ZnO (0001)A deposited on Si (111), lattice match 2
functional: r2SCAN+rVV10 with dielectric-dependent hybrid r2SCAN band edges
remark: this method missed its lab check
CBO (ZnO relative to Si): 0.60 eV

MoSi2(110) film on Si(111) substrate, Co on the Mo site at the interface, sheet concentration of 1.95×10¹⁴ atoms/cm²
functional: r2SCAN
remark: an idealized interface; this method failed its lab check
electron Schottky barrier height: 0.07 eV
valence-band Schottky barrier: 0.71 eV

monoclinic HfZrO4 (001)/ZrN (100)
functional: r2SCAN+rVV10
remark: carriers leaked into the film; this method missed its lab check
total (electronic + ionic) out-of-plane dielectric constant of the film: 19.9

NiSi2 contact on Si (110), with segregated Zr
functional: r2SCAN
interfacial energy per unit area (γ_int): 0.59 J/m^2

GdSi contact on GaN (10-10)
functional: r2SCAN with HSE06 band edges
remark: this method failed its lab check; 4f levels left out
φ_Bn: 0.81 eV
φ_Bp: 2.34 eV

interface between Rh (111) and LaScO3 (100) (orthorhombic perovskite type)
functional: r2SCAN+rVV10
interlayer distance at the interface: 1.75 Å

BaSrTi2O6 (110) [perovskite (100)]/SrBi2Ta2O9 (100)
functional: r2SCAN+rVV10
minimum interfacial distance: 1.94 Å
potential step due to the interface dipole: -1.22 eV

Ti4O5 (100) contact on SmSI (0001)
functional: r2SCAN+rVV10 with HSE06 band edges
remark: this method failed a lab check: a barrier's change between two metals on one substrate; 4f levels left out
φ_Bn: 0.33 eV
φ_Bp: 2.84 eV